DFT results

Zn₃Al₂S₆ (zinc aluminum sulfide) [#5]
functional: G0W0 from r2SCAN (with r2SCAN's spin-orbit coupling added)
calculated direct QP gap (G₀W₀+SOC): 4.31 eV
calculated minimum direct gap minus fundamental gap from G0W0 with spin-orbit coupling: 0.00 eV

BaSi₄O₉ [#188]
functional: G0W0 from r2SCAN (with r2SCAN's spin-orbit coupling added)
calculated direct QP gap (G₀W₀+SOC): 7.87 eV
calculated minimum direct gap minus fundamental gap from G0W0 with spin-orbit coupling: 0.22 eV